DFT results

Tb3AlS6 (space group Cmc21) was studied in r²SCAN+rVV10, where its shear modulus equals 34 GPa and its elastic modulus equals 89 GPa.

Within Boltzmann equation in the hybrid HSE06, with Be's mass set to 28, chalcopyrite BeSiP2 (temperature: 300, mass of: Be, mass: 28.0) is found to have a relative coherence contribution to the lattice thermal conductivity at 300 K (BTE, HSE06, mass of one element modified) of 0.53 %, a four-phonon scattering fraction for heat-carrying phonons at 300 K (BTE, HSE06, one element's mass changed) of 5.3 %, a phonon mean free path at 50% cumulative lattice thermal conductivity at 300 K (BTE, HSE06, one element's mass changed) of 223.4 nm, an a-axis phonon thermal conductivity κph at T = 300 K from HSE06 Boltzmann transport with one element's mass artificially changed of 93.59 W/(m·K), a lattice thermal conductivity along the b axis at 300 K from the Boltzmann transport equation in HSE06 with the atomic mass of one element changed of 93.59 W/(m·K) and a κph parallel to c at 300 K from the Peierls–Boltzmann equation at the HSE06 level, with one element assigned a different mass of 95.40 W/(m·K).

Sr2LuPt7P3 (space group I-4m2) was studied in r²SCAN, where its magnetic moment per atom equals 0.00 Bohr magnetons per atom.

CsCl-type ScCo (double counting: fixed, bands: r2scan, kelvin: 600, wavelength: 5000) was studied in r²SCAN+DMFT at 600 K with a fixed double counting, paramagnetic, from the conductivity under 0.5 eV, where its ħω_p (DMFT, σ(ω) integrated from 0 to 0.5 eV) equals 4.45 eV.

Within r²SCAN, Ho3CrC3 (space group Cmcm) (remark: 4f moments left out) is found to have a magnetic moment per atom of 0.07 Bohr magnetons per atom.

The (001) face of Pb2OSe (space group P2_1/m) was studied in r²SCAN, where its ionization energy equals 5.00 eV.

Within an optimally tuned hybrid with spin-orbit coupling, barium yttrium copper selenide (BaYCuSe3) (space group Cmcm) is found to have a theoretical electronic band gap of 2.25 eV.

Within r²SCAN, the (112) face of La-Ni-Cu-Sn compound LaNiCuSn2 (space group P4/nmm) (spin polarization neglected) is found to have a vacuum work function of 3.95 eV.